Calculated properties

HSE06 + spin-orbit coupling gives the interface of Ga<sub>0.25</sub>In<sub>0.75</sub>As with AlSb, pseudomorphic on GaSb(001) an electron barrier from the first layer into the second of 1.39 eV, a hole barrier from the first layer into the second of -0.123 eV, a computed first layer's gap of 0.194 eV and a computed second layer's gap of 1.46 eV. r²SCAN+rVV10 gives orthorhombic GeS(100) with an orthorhombic CrB(010) overlayer (remark: this method failed a lab check: work of separation) a work of separation of 2.40 J/m². r²SCAN+rVV10 predicts that cubic ZrO<sub>2</sub>(110) with a tetragonal Pt<sub>2</sub>Si(101) overlayer has a shortest distance across of 2.27 Å and an interface dipole of 1.41 eV. r²SCAN+rVV10 with HSE06 band edges gives cubic SrO(100)/tetragonal Ca<sub>3</sub>BN<sub>3</sub>(110) a valence offset (film less substrate) of -2.84 eV and a conduction offset (film less substrate) of 0.640 eV. r2SCAN predicts that the (021) surface of Lu2Zr4Ga3N3 [Cmcm] (remark: perhaps lowered by a distortion) has a surface energy of 1.70 J/m². r²SCAN+rVV10 predicts that tetragonal BaNb<sub>4</sub>O<sub>6</sub>(001) with a cubic ZrN(100) overlayer has a work of separation of 1.46 J/m², a shortest distance across of 2.28 Å and a contact potential of -1.00 eV. HSE06 predicts that Ca<sub>3</sub>CdHf<sub>4</sub>O<sub>12</sub> (calcium cadmium hafnium oxide) [No. 146] has a computed band gap with spin-orbit coupling of 5.73 eV. HSE06 + spin-orbit coupling predicts that the interface of InAs with AlSb<sub>0.5625</sub>As<sub>0.4375</sub>, pseudomorphic on InP(001) has an electron barrier from the first layer into the second of 1.08 eV, a hole barrier from the first layer into the second of 0.0826 eV, a computed first layer's gap of 0.319 eV and a computed second layer's gap of 1.48 eV. r²SCAN+rVV10 with HSE06 band edges predicts that trigonal MgI<sub>2</sub>(01-11)/orthorhombic CsPbBr<sub>3</sub>(010) has a valence offset (film less substrate) of -0.306 eV and a conduction offset (film less substrate) of 2.17 eV. a dielectric-dependent hybrid + spin-orbit coupling gives the interface of PbTiO<sub>3</sub> with K<sub>0.5</sub>Na<sub>0.5</sub>Ta<sub>0.5</sub>Sb<sub>0.5</sub>O<sub>3</sub>, pseudomorphic on Ba<sub>0.5</sub>Pb<sub>0.5</sub>TiO<sub>3</sub>(001) (remark: this method failed a lab check: barrier for electrons) an electron barrier from the first layer into the second of 1.32 eV. r²SCAN+rVV10 predicts that cubic antiperovskite K<sub>3</sub>OI(100) with a hexagonal C(0001) overlayer has a shortest distance across of 3.13 Å and an interface dipole of 2.07 eV. r²SCAN+rVV10 gives rhombohedral AlF<sub>3</sub>(0001) with an α-GaF<sub>3</sub>(0001) overlayer, coincidence cell 3 a work of separation of 2.91 J/m², a shortest distance across of 1.80 Å and an interface dipole of -1.21 eV. r²SCAN+rVV10 with HSE06 band edges gives the 2D heterostructure PtSeTe/MoSe<sub>2</sub> (remark: this method failed a lab check: barrier for holes) a hole barrier from the lower sheet into the upper of -0.734 eV. HSE06 predicts that BeIn<sub>4</sub>Ga<sub>2</sub>F<sub>8</sub> (beryllium indium gallium fluoride) [No. 119] has a computed least direct gap of 1.95 eV and a computed band gap with spin-orbit coupling of 1.87 eV. r²SCAN+rVV10 predicts that B2 HoHg(111) with a fcc Cu(111) overlayer has a work of separation of 2.60 J/m², a shortest distance across of 2.63 Å and a contact potential of 0.858 eV. r²SCAN+rVV10 predicts that cubic ZrN(100) with a body-centered cubic Mo(100) overlayer has a work of separation of 5.62 J/m², a shortest distance across of 2.15 Å and a contact potential of 1.71 eV. r²SCAN+rVV10 predicts that scheelite-type SrZnF<sub>4</sub>(001) with an orthorhombic perovskite NaMgF<sub>3</sub>(010) overlayer has a work of separation of 1.30 J/m², a shortest distance across of 1.98 Å and an interface dipole of -0.597 eV. r²SCAN+rVV10 with HSE06 band edges gives monolayer SnSe on NbSe2 (remark: this method failed a lab check: a barrier's change between two contacts, against spectra) an electron barrier of 1.57 eV and a hole barrier of -0.0216 eV. r²SCAN+rVV10 predicts that B1 MgO(100) with a fcc Co(111) overlayer (remark: this method failed a lab check: work of separation) has a work of separation of 0.865 J/m². HSE06 + spin-orbit coupling gives the interface of In<sub>0.375</sub>Al<sub>0.5</sub>Ga<sub>0.125</sub>N with AlN, pseudomorphic on GaN(0001) an electron barrier from the first layer into the second of 1.90 eV, a computed first layer's gap of 2.47 eV and a computed second layer's gap of 5.08 eV. r²SCAN+rVV10 predicts that rhombohedral KLuS<sub>2</sub>(0001) with a rhombohedral CdCl<sub>2</sub>(0001) overlayer has a work of separation of 0.252 J/m², a shortest distance across of 3.31 Å and an interface dipole of 2.31 eV. r²SCAN+rVV10 predicts that Fm-3m SrF2(111) on R-3m KPrS2(0001) has a work of separation of 0.367 J/m², a shortest distance across of 2.73 Å and an interface dipole of 1.46 eV. a dielectric-dependent hybrid + spin-orbit coupling gives β-Al0.25Ga1.75O3/β-Al1.25Ga0.75O3 on β-Al0.25Ga1.75O3(−201) (remark: this method failed a lab check: barrier for holes) a hole barrier from the first layer into the second of 0.262 eV. r²SCAN+rVV10 with HSE06 band edges predicts that cubic Ge(111) contacted by hexagonal close-packed Os(0001), coincidence cell 2 (remark: this method failed a lab check: a barrier's change between two metals on one substrate) has an electron barrier of 0.769 eV and a hole barrier of -0.0981 eV. When Os on Ge is measured, the Schottky barrier for electrons is 0.4 eV (300 K, n-type, highest reported value). HSE06 + spin-orbit coupling predicts that Ge0.875Sn0.125/Si0.34375Ge0.65625 on Si0.375Ge0.625(001) has an electron barrier from the first layer into the second of 0.00761 eV, a hole barrier from the first layer into the second of 0.608 eV and a computed second layer's gap of 0.937 eV. r²SCAN+rVV10 with HSE06 band edges predicts that R-3c Ga2O3(0001) on P63/mmc BN(0001) has a valence offset (film less substrate) of -0.0544 eV and a conduction offset (film less substrate) of -0.937 eV. r²SCAN+rVV10 with HSE06 band edges predicts that the 2D heterostructure ZrNBr/GaSe (remark: this method failed a lab check: barrier for holes) has a hole barrier from the lower sheet into the upper of 0.661 eV. r²SCAN+rVV10 with HSE06 band edges predicts that Pnma SrSnO3(010) on R-3 CaSnO3(01-12) has a valence offset (film less substrate) of 0.447 eV and a conduction offset (film less substrate) of -0.782 eV. r2SCAN predicts that BeZnGa<sub>4</sub>SnGeP<sub>8</sub>(102) surface [No. 111] (remark: may be polar) has a surface energy of 0.99 J/m². r²SCAN+rVV10 with HSE06 band edges predicts that hexagonal WS<sub>2</sub>(0001)/orthorhombic Ca<sub>2</sub>SnO<sub>4</sub>(010) has a valence offset (film less substrate) of 0.954 eV and a conduction offset (film less substrate) of -2.02 eV. r²SCAN+rVV10 predicts that bilayer MgPSe3 (remark: this method failed a lab check: work of separation) has a work of separation of 0.235 J/m². r²SCAN with HSE06 band edges predicts that Dy deposited on Ga<sub>2</sub>AsP(110) (remark: this method failed a lab check: a barrier's change between two contacts on one III–V crystal; this method failed a lab check: a barrier's change between two nitrides or other such compounds on Si or Ge; 4f levels left out) has an electron barrier of 0.941 eV and a hole barrier of 0.866 eV.